DFT-r2SCAN gives ScTiNi2Pt4 (space group #139) a bulk modulus B of 222 GPa.